Computed values

formula; space group; system; theory; remark; distance from Fe to As (the 4 nearest As) [Å]; stretching force constant between Fe and As (the 4 nearest As) [eV/Å²]
zinc-blende aluminium arsenide; F-43m; Fe_Al, -1 charge state with 4 unpaired e⁻; r2SCAN meta-GGA; -; 2.45; 5.2
c-boron monoarsenide; -; Fe_B, neutral charge state with 1 unpaired electron; r2SCAN meta-GGA; rough, as its spin state depends on the k-points; 2.21; 12.7